Calculated properties

trigonal tantalum heminitride (Ta2N) in P-31m, No. 162, Cd dissolved, chemical-potential range limited by precipitation of the pure elements or by vacancies forming spontaneously, without other compounds as competing phases / optB86b-vdW on r2SCAN geometries (remark: the same calculation in r2SCAN missed its lab check) / equilibrium activation energy of diffusion by Ta vacancies, from its most stable site (Ta-rich) 6.08 eV / equilibrium activation energy of diffusion by Ta vacancies, from its most stable site (N-rich) 4.53 eV